First-principles data

Compound, Space group, Method, Remark, Result
film of Fm-3m LaP(100) on Ia-3 Sc2O3(100), -, r2SCAN+rVV10 with HSE06 band edges, -, valence band offset (LaP relative to Sc2O3) 3.22 eV; conduction band offset (LaP relative to Sc2O3) -2.39 eV
"P-4m2 InGaP2(100) [zincblende (110)]/P6_3/mmc WSe2(0001) stack, coincidence cell 2", -, r2SCAN+rVV10, -, W_sep 0.287 J/m²; minimum interfacial distance 3.37 Å; dipole-induced potential shift at the interface 0.155 eV
K4InBr4Cl, "I4/m, No. 87", r2SCAN+rVV10, -, B_0 19 GPa
I4/mmm La2BiO2(103)/F-43m GaAs(110) stack, -, r2SCAN+rVV10, this method failed a lab check: work of separation, W_sep 0.739 J/m²